We ran PBEsol (partly with r2SCAN force constants) + T-matrix and Boltzmann transport on V_O in ZnInGaO4 (zinc indium gallium oxide) in R3m (ordered structure, O site coordinated by 1 Ga and 3 In, neutral charge state, defect concentration 1×10²⁰ cm⁻³, directionally averaged) (remark: the same calculation in r2SCAN missed its lab check; the real, disordered material conducts heat much less well; a lower structure may have been missed; this charge state may not be the stable one) and found that its κ_lat at 300 K with boundary scattering (L = 20 nm) is 4.52 W/(m·K), its κ_lat at 300 K with boundary scattering (L = 100 nm) is 6.97 W/(m·K) and its κ_lat at 300 K with boundary scattering (L = 1000 nm) is 10.9 W/(m·K).

We ran optB86b-vdW on r2SCAN geometries on Ge diffusing by the vacancy mechanism in TiSi2 (titanium silicide) in Fddd (on the Si sublattice, in a pair with one Si vacancy, cell setting with a < b < c) (remark: not checked against measurements) and found that its solute–vacancy binding energy (positive = attractive) is 0.14 eV.

When N_O-N_O in monoclinic HfO2 (charge +3, spin 1/2, on the O site with 3 Hf at a mean 2.08 Å and the O site with 3 Hf at a mean 2.08 Å, about C1 symmetry, nucleus: Hf with 6 O at 2.03 to 2.23 Å and 1 N at 2.46 Å, 2.46 Å from the atom with the most spin) is calculated with DD-PBE0 on HSE06 geometries, the integrated spin magnetization in the atom's Voronoi volume is 0.020 electrons.

We ran r2SCAN on the Cr_Ta defect in anosovite-type Ta3N5 (occupying 8f with 6 N neighbours at an average 2.09 Å) and found that its unpaired electron count at charge +1 is 0.0, its unpaired electron count at charge 0 is 1, its unpaired electron count at charge -1 is 2, its unpaired electron count at charge -2 is 3, its Cr local moment for q = 0 (PAW sphere) is 1.17 μ_B and its Cr local moment for q = -1 (PAW sphere) is 1.86 μ_B.

We ran r2SCAN with semicore states on the 108 O atoms in In-Ga-O in the amorphous phase (In:Ga at. ratio 1:5) (non-defective cell, melt-quench realization 2) (remark: such values missed their lab check; a learned potential made the glass) and found that its avg. ¹⁷O QCC magnitude (C_Q, all sites) is 4.84 MHz, its ⟨abs(C_Q)⟩ of ¹⁷O over the 91 sites with 3 metal–O bonds each is 5.22 MHz and its ⟨abs(C_Q)⟩ of ¹⁷O over the 17 sites with 4 metal–O bonds each is 2.81 MHz.

When aqueous Si-N acid hydrolysis of Si(NH2)2F-NHSiH3 (SiN cluster model) with H3O⁺ (explicit solvation by 4 further H2O, 1 mol dm⁻³ etchant, by an associative mechanism) is calculated with r2SCAN-D4/SMD//B3LYP-D4 (remark: this method missed its lab check; a structure keeps a stray imaginary mode), the Gibbs free energy of the second intermediate (adduct) relative to the separated reactants at 25 °C is -31.5 kJ/mol.

We ran r2SCAN on a Zn atom (bonded to 4 O; 3.38 Å from the defect) at an O vacancy holding two H (charge +2; as one H on metal and a hydroxyl; the missing O was bonded to 2 In and 1 Ga; nearest metals In at 2.1 Å, In at 2.4 Å, Ga at 2.4 Å, Ga at 3.2 Å and Zn at 3.5 Å) in amorphous 3:1:2 indium-gallium-zinc oxide (remark: such values missed their lab check; a learned potential made the glass; the sign means little, as η is near 1) and found that its ⁶⁷Zn NQCC (C_Q) is 38.4 MHz and its quadrupolar asymmetry parameter η_Q is 0.96.

When Mg and Ge co-doped wurtzite GaN (16.7% and 16.7% of cation sites, respectively) (0 GPa, Ga32Mg8Ge8N48 quasirandom supercell, single configuration) is calculated with HSE06 (remark: not checked against measurements), the cell length a is 3.203 angstrom and the lattice parameter c is 5.185 angstrom.

We ran rev-vdW-DF2 on the splitting of adsorbed H2 into 2 adsorbed hydrogen atoms on the ruthenium (0001) surface carrying 2.5 cyclopentadienyl groups per square nanometer (surface cell area 1.59 nm²) and found that its d(H–H) at the saddle point for the bond being cleaved is 1.03 angstrom, its rigid-slab imaginary frequency at the first-order saddle point, given as a positive number is 171 cm⁻¹ and its transition-state net Bader charge of the adsorbate is -0.14 e.

We ran r2SCAN on Co-doped m-HfO2 (P21/c), 9.38 cat% Co, with 4.69% compensating O vacancies (0 GPa, Hf29Co3O61 quasirandom supercell, single configuration) (remark: not checked against measurements) and found that its relative energy with respect to the ferroelectric Pca2_1 phase is -53.4 meV per formula unit.

We ran ωB97M-V//PBE0-D3(BJ) on the gas-phase reaction CrO2(OiPr)2 → CrO2H(OiPr) + Me2CO (remark: not checked against measurements) and found that its molar enthalpy of reaction, Δ_rH_m, at 298 K is 117.1 kJ/mol, its Gibbs free energy of reaction at 298 K and 1 bar is 58 kJ/mol, its Gibbs free energy of reaction at 500 K and 1 bar is 18 kJ/mol and its Gibbs free energy of reaction at 700 K and 1 bar is -22 kJ/mol.

We ran HSE06 on Ga_Si-In_Si in diamond cubic Si (charge -1, spin 1/2, about C3v symmetry, nucleus: Si with 3 Si at 2.33 to 2.34 Å and 1 In at 2.52 Å, 4.2 Å from the atom with the most spin, mean of 3 alike) (remark: the isotropic part lacks core polarization) and found that its ²⁹Si HFC A_xx (principal value of smallest magnitude) is -3.20 MHz, its intermediate-magnitude principal value of the ²⁹Si hyperfine tensor is -3.81 MHz and its largest-magnitude principal value of the ²⁹Si hyperfine tensor is -13.2 MHz.

When the capture of a free electron by vapor-phase SiOCl(OH) with dissociation to SiOCl⁻ + OH is calculated with r2SCAN-D4//ωB97X-D3(BJ) (remark: not checked against measurements), the 0 K thermochemical threshold energy is 2.12 eV.

When N migration by the vacancy mechanism in zinc-blende InP in F-43m (path: the lowest for long-range travel, on P's site, paired with a vacancy of P, charge +1) is calculated with PBEsol (remark: a rival form or path lies close; the same calculation in r2SCAN missed its lab check), the pressure derivative of the migration barrier, dE_m/dP is 7.3 Å³, the dE_m/dε for in-plane biaxial strain, (001) plane (ε > 0 in tension, min. over orientations) is -53 meV/%, the strain derivative of the migration barrier for biaxial strain in the (001) plane (tensile positive), maximum over orientations is 17 meV/%, the (∂E_m/∂ε)_min over orientations, uniaxial stress along [110], tension positive is -93 meV/% and the max. dE_m/dε over orientations (uniaxial stress ∥ [110], tensile ε > 0) is 47 meV/%.

We ran PBE0-D3(BJ)/SMD//B3LYP-D4 on Si nitride Si-N bond cleavage by OH⁻ (Si(NH2)3-NH2 cluster, aqueous phase) (explicit solvation by 3 further H2O, 1 mol dm⁻³ etchant, by an associative mechanism) (remark: this method missed its lab check; the change with temperature is unreliable; ωB97M-V's Si-N barriers are far below those from measured etch rates) and found that its log10 of the Eyring rate constant per bond (s⁻¹) at 80 °C and 1 M etchant is 0.3.

When CH2CH(O)CHC(ads) → CHCH(O)CHC(ads) + H(ads) on the Ir(111) surface is calculated with RPBE//rev-vdW-DF2, the activation energy from the adsorbed reactant is 0.84 eV.